Simulation summary

crystal  symmetry  case  method  remark  spin-up minus spin-down p occupation in the atom's PAW sphere [electrons]
InGaZnO4  P2/m  selenium incorporated on the oxygen sublattice, Ga and Zn ordered in rows, charge +1, spin 1/2, on the O site with 2 Ga and 2 Zn at a mean 2.03 Å, about Cs symmetry, nucleus: O with 2 Ga at 1.88 Å and 1 Zn at 2.03 Å, 2.92 Å from the atom with the most spin  HSE06 hybrid DFT  this charge is never the stable one  0.037